Calculated properties

According to DFT-PBEsol, the band of the Si-O stretch of O bonded to Al and Si (mixed with the Al-O stretch of O bonded to Al and Si; one mode per cell) at the reacting site after the step O-H* + SiMe3(NMe2) → O-SiMe3* + HNMe2 on amorphous Al2O3 with 7.2 OH per nm² (1.1 nm² cell) (remark: such values missed their lab check in r2SCAN+rVV10; one small patch, and a learned potential made the glass; the product may have lower forms) has a harmonic wavenumber of 1072 cm-1.